polar orthorhombic HfO2 (space group 29) with cation-site Mg at 3.12% and compensating O vacancies on 1.56% of the O sublattice ((111) film biaxially strained by +2%, one Hf31MgO63 SQS, P reversal in 32 f.u., lowest path found, path unconstrained) was studied in LDA (remark: not checked against measurements; the path passes a structure below both polar states), where its switching barrier E_b equals 25.8 meV per formula unit.

Within LDA, wurtzite AlN with Yb on 4.17% of the cation sites (stress-free, one quasi-random Al46Yb2N48 cell, uniform polarization reversal through the layered hexagonal structure) (remark: not checked against measurements) is found to have a switching barrier E_b of 184.6 meV per formula unit, an energy of the polarization-reversed state with respect to the starting state, for a fixed dopant arrangement of 0.0 meV per formula unit and a P_sp (half the switching charge along c) of 132.8 μC cm⁻².

(Ca, Ti)-codoped w-GaN with Ca on 16.7% and Ti on 16.7% of cation sites (stress-free, one Ga32Ca8Ti8N48 SQS, most favourable unconstrained ferroelectric reversal path identified in a cell of 48 f.u.) was studied in r2SCAN (remark: not checked against measurements), where its switching barrier E_b equals 68.8 meV per formula unit.

Within HSE06 on r2SCAN+rVV10 geometries, titanium-doped Hf0.5Zr0.5O2 in the polar Pca2_1 phase, Ti on 6.25% of cation sites ((001) film biaxially strained by -3%, one Hf15Zr15Ti2O64 SQS, P reversal in 32 f.u., lowest path found, path unconstrained) (remark: not checked against measurements; the path passes a structure below both polar states) is found to have a switching barrier E_b of 29.6 meV per formula unit.

wz-GaN with a cation-site La concentration of 8.33% (stress-free, single Ga44La4N48 special quasirandom structure, collective polarization reversal through the hexagonal-BN-like intermediate) was studied in PBEsol (remark: not checked against measurements), where its switching barrier E_b equals 406.9 meV per formula unit, its energy of the polarization-reversed state with respect to the starting state, for a fixed dopant arrangement equals 1.1 meV per formula unit and its P_sp (half the switching charge along c) equals 126.0 μC cm⁻².

(Mg, Hf)-codoped w-GaN with Mg on 12.5% and Hf on 12.5% of cation sites (stress-free, single Ga36Mg6Hf6N48 special quasirandom structure, collective polarization reversal through the hexagonal-BN-like intermediate) was studied in r2SCAN (remark: not checked against measurements), where its switching barrier E_b equals 285.8 meV per formula unit, its energy of the polarization-reversed state with respect to the starting state, for a fixed dopant arrangement equals -1.9 meV per formula unit and its P_sp (half the switching charge along c) equals 123.0 μC cm⁻².

titanium-doped HfO2 in the polar Pca2_1 phase, Ti on 6.25% of cation sites (uniform cation-plane-crossing switching path through Pbcm (oxygen crosses), (001) film, ε_biax = -2%, one quasirandom Hf30Ti2O64 cell) was studied in PBEsol (remark: not checked against measurements), where its switching barrier E_b equals 130.1 meV per formula unit, its energy of the polarization-reversed state with respect to the starting state, for a fixed dopant arrangement equals 0.1 meV per formula unit and its P_sp (half the switching charge along c) equals 66.3 μC cm⁻².

polar orthorhombic (Pca21) HfO2 with 12.5% Ce on the cation sites, the dopants clustered on neighbouring sites (mechanically free Hf28Ce4O64 cell, single-domain switching, spacer layers turning polar and polar layers nonpolar) was studied in r2SCAN+rVV10 (remark: not checked against measurements; another path to the same state is lower), where its switching barrier E_b equals 77.4 meV per formula unit.

Within r2SCAN+rVV10, silicon-doped Hf0.5Zr0.5O2 in the polar Pca2_1 phase, Si on 6.25% of cation sites (uniform cation-plane-crossing switching path through Pbcm (oxygen crosses), (111) film, ε_biax = -1%, one quasirandom Hf15Zr15Si2O64 cell) (remark: not checked against measurements) is found to have a switching barrier E_b of 172.4 meV per formula unit, an energy of the polarization-reversed state with respect to the starting state, for a fixed dopant arrangement of -4.4 meV per formula unit, a P_sp (half the switching charge along c) of 79.8 μC cm⁻² and a P_s along the film normal of 47.3 μC cm⁻².

HfO2 (polar orthorhombic, No. 29) doped with V on 3.12% of cation sites and N on 1.56% of anion sites (stress-free, one Hf31VO63N SQS, most favourable unconstrained ferroelectric reversal path identified in a cell of 32 f.u.) was studied in LDA (remark: not checked against measurements), where its switching barrier E_b equals 57.1 meV per formula unit.

Hf0.5Zr0.5O2 in space group Pca2₁ (No. 29) (uniform cation-plane-crossing switching path through Pbcm (oxygen crosses), (111) film, ε_biax = +2%, one quasirandom Hf16Zr16O64 cell) was studied in r2SCAN (remark: not checked against measurements), where its switching barrier E_b equals 178.2 meV per formula unit and its P_sp (half the switching charge along c) equals 72.7 μC cm⁻².

wz-GaN with a cation-site Y concentration of 8.33% (uniform switching path through layered-hexagonal, (0001) film, ε_biax = -2%, one quasirandom Ga44Y4N48 cell) was studied in r2SCAN+rVV10 (remark: not checked against measurements), where its switching barrier E_b equals 594.6 meV per formula unit and its energy of the polarization-reversed state with respect to the starting state, for a fixed dopant arrangement equals 0.4 meV per formula unit.

Within LDA, wz-ZnO with a cation-site Mg concentration of 50% (uniform switching path through layered-hexagonal, (0001) film, ε_biax = -1%, one quasirandom Zn24Mg24O48 cell) (remark: not checked against measurements) is found to have a switching barrier E_b of 240.6 meV per formula unit and an energy of the polarization-reversed state with respect to the starting state, for a fixed dopant arrangement of -0.1 meV per formula unit.

the polar Pca2₁ phase of Hf0.5Zr0.5O2 with 12.5 cat.% Al and 12.5 cat.% Ta (stress-free, one Hf12Zr12Al4Ta4O64 SQS, most favourable unconstrained ferroelectric reversal path identified in a cell of 32 f.u.) was studied in r2SCAN+rVV10 (remark: not checked against measurements; the saddle is unconfirmed), where its switching barrier E_b equals 19.3 meV per formula unit.

wz-GaN with a cation-site Sc concentration of 25% ((0001) film biaxially strained by -1%, one Ga36Sc12N48 SQS, P reversal in 48 f.u., lowest path found, path unconstrained) was studied in HSE06 on r2SCAN+rVV10 geometries (remark: not checked against measurements), where its switching barrier E_b equals 93.6 meV per formula unit.

wz-AlN with a cation-site Gd concentration of 16.7% (stress-free, single Al40Gd8N48 special quasirandom structure, collective polarization reversal through the hexagonal-BN-like intermediate) was studied in LDA (remark: not checked against measurements), where its switching barrier E_b equals 219.3 meV per formula unit and its energy of the polarization-reversed state with respect to the starting state, for a fixed dopant arrangement equals 6.7 meV per formula unit.

polar orthorhombic HfO2 (space group 29) with cation-site Sr at 3.12% and compensating O vacancies on 1.56% of the O sublattice ((001) epitaxial film, biaxial strain of +3%, alloy modelled by one Hf31SrO63 SQS, spatially uniform switching where the spacer layers turn polar and the polar layers turn into spacers) was studied in HSE06 on r2SCAN+rVV10 geometries (remark: not checked against measurements; the path passes a structure below both polar states; may be too low, as this method's own top may lie elsewhere), where its switching barrier E_b equals 5.7 meV per formula unit.

the polar Pca2₁ phase of HfO2 with 6.25 cat.% In and 6.25 cat.% Nb (zero stress, single Hf28In2Nb2O64 SQS cell, homogeneous polarization switching with polar and spacer layers interchanged) was studied in PBEsol (remark: not checked against measurements), where its switching barrier E_b equals 75.3 meV per formula unit, its energy of the polarization-reversed state with respect to the starting state, for a fixed dopant arrangement equals 1.2 meV per formula unit and its P_sp (half the switching charge along c) equals 54.4 μC cm⁻².

polar orthorhombic (Pca21) Hf0.5Zr0.5O2 with Mg on 3.12% of the cation sites and compensating vacancies on 1.56% of the O sites ((001) film at -2% biaxial strain, one quasi-random Zr16Hf15MgO63 cell, uniform polarization reversal with oxygen crossing the cation planes, through Pbcm) was studied in PBEsol (remark: not checked against measurements), where its switching barrier E_b equals 127.7 meV per formula unit, its energy of the polarization-reversed state with respect to the starting state, for a fixed dopant arrangement equals 0.6 meV per formula unit and its P_sp (half the switching charge along c) equals 65.1 μC cm⁻².

polar orthorhombic Hf0.5Zr0.5O2 (space group 29) with cation-site Sc at 6.25% and compensating O vacancies on 1.56% of the O sublattice ((001) epitaxial film, biaxial strain of +2%, alloy modelled by one Hf15Zr15Sc2O63 SQS, spatially uniform switching where the spacer layers turn polar and the polar layers turn into spacers) was studied in r2SCAN+rVV10 (remark: not checked against measurements; the path passes a structure below both polar states), where its switching barrier E_b equals 18.3 meV per formula unit.

Within r2SCAN, HfO2 (polar orthorhombic, No. 29) doped with Y on 12.5% of cation sites and F on 6.25% of anion sites (zero stress, single Hf28Y4O60F4 SQS cell, homogeneous polarization switching with polar and spacer layers interchanged) (remark: not checked against measurements; another path to the same state is lower) is found to have a switching barrier E_b of 91.0 meV per formula unit.

Within PBEsol, polar orthorhombic ZrO2 (space group 29) with cation-site B at 6.25% and compensating O vacancies on 1.56% of the O sublattice (unstressed, one Zr30B2O63 SQS, uniform polarization inversion, polar → tetragonal → reversed polar) (remark: not checked against measurements; the saddle didn't fully converge; the tetragonal structure is distorted) is found to have a switching barrier E_b of 65.1 meV per formula unit.

Within PBEsol, wz-Al0.67Sc0.33N with a cation-site Y concentration of 8.33% (uniform switching path through layered-hexagonal, (0001) film, ε_biax = +1%, one quasirandom Al28Sc16Y4N48 cell) (remark: not checked against measurements) is found to have a switching barrier E_b of 126.3 meV per formula unit and an energy of the polarization-reversed state with respect to the starting state, for a fixed dopant arrangement of 3.4 meV per formula unit.

polar orthorhombic (Pca21) HfO2 ((001) film at +2% biaxial strain, uniform polarization reversal through the tetragonal structure) was studied in r2SCAN+rVV10 (remark: not checked against measurements; the tetragonal structure is no minimum here, so the path may pass by others), where its switching barrier E_b equals 84.6 meV per formula unit and its P_sp (half the switching charge along c) equals 46.4 μC cm⁻².